bixbyite diindium trioxide, Be dopant on an In site ($\mathrm{Be_{In}}$), charge 0, spin 1/2, on the In site with 6 O at a mean 2.19 Å, about C1 symmetry, nucleus: In with 6 O at 2.14 to 2.28 Å, 2.25 Å from the atom with the most spin by HSE (remark: a lower, rearranged state exists; the isotropic part lacks core polarization) => isotropic part of the ¹¹⁵In hyperfine interaction -70.5 MHz, ¹¹⁵In anisotropic HF coupling A$_{aniso}$ (A∥ = A$_{iso}$ + 2A_aniso) -1.98 MHz
substitutional Mn on Mo sites at the MoSi$_2$(110)/TiN(111) interface (tetragonal MoSi$_2$, N-terminated TiN), A = 0.71 nm² per solute, coincidence lattice of 4:9 surface meshes, azimuthal rotation 0.1°, TiN strained by 0.9% and 0.6% by r²SCAN (remark: not checked against measurements; an idealized interface, with no sites tried inside the TiN; a lower, rearranged form isn't counted; the host has moments that may be an artifact; the fracture surfaces are metastable) => E$_{seg}$^FS, substitutional solute from bulk MoSi$_2$ to the MoSi$_2$ fracture surface (negative = bound) -2.41 eV
Ti2AlC (P63/mmc), He trapped at a vacancy of Ti, He next to 3 Ti, one Al atom moved from its own site to a site of Ti, including the vacancy's formation, He taken from He gas, removed Ti referred to the pure element by r2SCAN+rVV10 on rescaled r2SCAN geometries (remark: not checked against measurements) => solution energy E$_{sol}$ excluding zero-point energy 5.23 eV, impurity solution energy after r2SCAN zero-point correction 5.29 eV
monoclinic hafnium(IV) oxide, complex formed by a Sc dopant on a Hf site and a W dopant on a Hf site ($\mathrm{Sc_{Hf}}$–$\mathrm{W_{Hf}}$), charge -1, spin 1, about C1 symmetry, nucleus: Hf with 7 O at 2.04 to 2.25 Å, 3.42 Å from the atom with the most spin by DD-PBE0 on HSE06 geometries (remark: hardly checked against measurements for such a metal; the isotropic part lacks core polarization) => A$_{iso}$(¹⁷⁷Hf) 8.31 MHz, ¹⁷⁷Hf anisotropic hyperfine parameter b (A∥ = a + 2b) 0.26 MHz
aqueous oxidation of the Si-Sb bond of SiH2(OH)-SbH2 (a cluster model of antimony-doped silicon) by H2O2 with HF, explicit solvation +3 H2O, 1 M etchant, components pre-bound, alternative to the lowest path located, stepwise oxidation by LC-ωPBE-D3(BJ)/SMD//B3LYP-D4 (remark: this method missed its lab check) => ΔG‡ at 25 °C (maximum rise in G from the reactants or any prior minimum) 119.2 kJ/mol
SiH$_3$SiHSiH$_3$ adsorbed on the Si-terminated (10$\bar{1}$2) face of NbSi$_2$ after preadsorption of 7.8 CH$_3$O species per nm², slab cell with a surface area of 1.53 nm² by rev-vdW-DF2 (remark: the surface itself rearranges; the layer rearranges into a higher form than its reference, and a lower one may exist) => adsorbate net charge from Bader charge analysis -0.81 e, ΔΦ$_{ads}$ 0.36 eV, highest-frequency harmonic mode of the adsorbate 2120 cm^-1
HfOF$_2$ (amorphous), reaction Hf(C2H5)2* + F* + Zn(C2H5)2(g) → Hf(C2H5)3* + ZnF(C2H5)(g) at a top Hf atom (originally bonded to 6 F), 1.39 nm² slab cell by HSE06-D3(BJ)//r2SCAN+rVV10 (remark: not checked against measurements; one site of one small amorphous model) => ligand uptake energy (negative = exothermic) 1.45 eV
a single Co adatom on Mo(211) by RPBE (remark: the same calculation in r2SCAN+rVV10 missed its lab check on metal adatoms; functionals disagree on its spin) => E$_{ads}$ (vs. isolated atom, negative = bound) -4.159 eV
gaseous W(CO)4(CNMe), name: tetracarbonyl(methyl isocyanide)tungsten by G0W0@ωB97X-D3(BJ)//ωB97X-D3(BJ) (remark: not checked against measurements) => IE of occupied level 1, numbered from the top with degenerate levels merged 7.3 eV, IE of occupied level 2, numbered from the top with degenerate levels merged 7.5 eV, IE of occupied level 3, numbered from the top with degenerate levels merged 13.1 eV, IE of occupied level 4, numbered from the top with degenerate levels merged 13.1 eV, IE of occupied level 5, numbered from the top with degenerate levels merged 13.5 eV, IE of occupied level 6, numbered from the top with degenerate levels merged 14.1 eV
the reaction Ir(CH2CHCHCH2)(Cp)* → Ir(CH2CHCHCH2)* + (Cp)* on Ir(211) precovered with 7.7 CO per nm², 1.82 nm² cell by r2SCAN+rVV10//rev-vdW-DF2 (remark: the same calculation in rev-vdW-DF2 missed its lab check on clean surfaces' barriers; the barrier may be too high, as the path starts above the reactants' lowest state; DFT didn't follow the whole path) => activation energy from the adsorbed reactant 2.06 eV, E$_{TS}$ relative to the gas-phase reactant -1.39 eV
a 4-atom In cluster on monolayer MoSe2, lowest heaped or upright form by r2SCAN+rVV10 => shortest intracluster In–In distance 2.78 angstrom, distance to the nearest surface Se atom 2.90 angstrom, net Bader charge of the cluster 0.72 e, cluster-projected net spin moment, Hirshfeld scheme 0.0 μ_B, metal–support adhesion energy of the whole cluster, with the free cluster held in its adsorbed shape (positive if bound) 1.69 eV
Al$_3$Ni$_2$ (P$\bar{3}$m1, no. 164), Mg diffusing by the vacancy mechanism, starting from an Mg_Ni–V_Ni pair, whose minimum-energy arrangement puts Mg on the Al sublattice by r²SCAN => Mg magnetic moment at the saddle point 0 μ_B, saddle-point relaxation volume 15.8 Å³, shortest Mg-Al interatomic distance at the saddle point 2.70 angstrom, shortest Mg-Ni interatomic distance at the saddle point 2.70 angstrom
monoclinic gallium sesquioxide, complex formed by a Fe dopant on a Ga site and a S dopant on an O site ($\mathrm{Fe_{Ga}}$–$\mathrm{S_{O}}$), charge 0, spin 5/2, on the O site with 3 Ga at a mean 1.91 Å and the Ga site with 6 O at a mean 2.00 Å, about C1 symmetry, nucleus: O with 3 Ga at 1.88 to 2.10 Å and 1 Fe at 2.10 Å, 2.1 Å from the atom with the most spin by r2SCAN on HSE06 geometries (remark: in a test radical the isotropic part was over 25% off the all-electron value) => a$_{iso}$(¹⁷O) -11.8 MHz, ¹⁷O dipolar hyperfine coupling T (A∥ = a$_{iso}$ + 2T) -3.32 MHz
V_S+NH defect near the interface of a-SiO$_2$ on single-layer MoS$_2$, 1.5 Å from interface 1, on the MoS$_2$ monolayer side by HISS (remark: one site in one model; not checked against measurements) => binding energy with respect to a gas-phase NH radical, positive when bound, with charge q = 0 before and after 6.19 eV, binding energy (positive if bound) relative to a free NH radical (Fermi level at the VBM of monolayer MoS2) 6.19 eV, binding energy (positive if bound) relative to a free NH radical (Fermi level at mid-gap of monolayer MoS2) 6.19 eV
bare (101) surface of anatase TiO$_2$, C atom (bonded to 3 H and C; one of 2 alike) of intact adsorbed acetylacetone (enol), coverage = 0.86/nm2 by PBEsol ΔSCF on r2SCAN+rVV10 geometries => E$_B$(C 1s) (adsorbate-free surface E$_{vac}$ = 0, calibrated to one experimental line) 290.73 eV
Mg/Sb co-substituted anatase TiO$_2$ with 2 Mg and 4 Sb on the Ti sublattice per 12 f.u., lowest-energy configuration found, relaxed to zero stress, space group P$\bar{1}$ by r2SCAN+rVV10 (remark: not checked against measurements) => greatest distance of any O atom from its ideal site 0.11 angstrom
bare TiN(100), W atom (in C10H24N3W; bonded to 3 N, and to N of the surface) of the adsorbed product of the step W(NtBu)2(NMe2)2 → W(NtBu)2(NMe2)* + NMe2*, coverage 0.86 per nm² by RPBE ΔSCF on r2SCAN+rVV10 geometries (remark: not checked against measurements; the product may have lower forms; less sure for a transition metal in a compound) => core-level W 4f7/2 binding-energy shift (relative to W bonded to 4 N in gaseous W(NtBu)2(NMe2)2, after adding the adsorbate-free surface's work function) -2.81 eV
an extra Bi atom in porous organosilicate glass (SiCOH) with two methyl groups to three Si, charge 0, mean over cells by DD-PBE0 on r2SCAN geometries (remark: not checked against measurements; the glass is a bond-switching model) => energy barrier to migrate 10 Å from the most stable site 0.15 eV
Zn_i in amorphous Cu$_{50}$Zr$_{50}$, relaxation started from the biggest holes in the network, averaged over sites by PBEsol on r2SCAN geometries (remark: the same calculation in r2SCAN missed its lab check; a learned potential made the glass; other atoms move most in some hops; single hops understate the barrier to diffusion) => single-hop diffusion barrier, easiest hop 0.69 eV
columbium (Im$\bar{3}$m, no. 229), F–vacancy complex, F neighboring 5 Nb, incl. vacancy formation, μ_F from HF with H$_2$ as product by r2SCAN+rVV10 on rescaled r2SCAN geometries (remark: not checked against measurements) => solution energy E$_{sol}$ excluding zero-point energy 1.70 eV, impurity solution energy after r2SCAN zero-point correction 1.63 eV
Al$_3$Cu$_2$ (P$\bar{3}$m1, no. 164), freestanding [10$\bar{1}$0]-oriented nanowire, 0.74 nm in diameter,, 21-atom Al$_{13}$Cu$_8$ repeat unit by r²SCAN (remark: not checked against measurements; partly reconstructed from the ideal cut) => energy ΔE above the bulk crystal at T = 0 K with Al metal as the reservoir for atoms in excess of stoichiometry 0.666 eV atom⁻¹, nominal-area surface energy γ (0 K, excess atoms at the chemical potential of bulk Al metal) 1.36 J/m²
O_i in a-In-Ga-Zn-O (In:Ga:Zn = 1:4:1), site stable as a peroxide at charge 0, O coordinated by Ga (1.90 Å) and Zn (2.00 Å), its partner O by Ga (2.00 Å) and Ga (2.18 Å), with E$_F$ at the CBM and the chemical potential taken from ½O$_2$ by HSE06 (relaxed in HSE06) (remark: a learned potential made the glass; not checked against measurements, and a related check on crystals missed; one site in one model; a lower form exists) => energy of formation for charge state -2 -2.19 eV
cubic calcium difluoride, O dopant on a F site ($\mathrm{O_{F}}$), net magnetization 1 μB (q = +2), 0 μB (q = +1) by HISS (remark: such values missed their lab check) => energy released on relaxing charge state +2 from the equilibrium geometry of charge state +1 to its own 2.11 eV, mean number of phonons emitted (Huang–Rhys factor) on relaxing in charge state +2 from the charge +1 geometry 61, energy of the effective phonon mode at charge +2, 1D configuration coordinate for the +2/+1 transition 30 meV, energy released on relaxing charge state +1 from the equilibrium geometry of charge state +2 to its own 2.40 eV, mean number of phonons emitted (Huang–Rhys factor) on relaxing in charge state +1 from the charge +2 geometry 69, energy of the effective phonon mode at charge +1, 1D configuration coordinate for the +2/+1 transition 31 meV
gas-phase dissociative ionization e⁻ + FeCpEt(CO)2 → FeCpEt(CO)⁺ + CO + 2 e⁻ by PBE0-D3(BJ)//ωB97X-D3(BJ) (remark: not checked against measurements) => thermodynamic threshold energy at 0 K 8.04 eV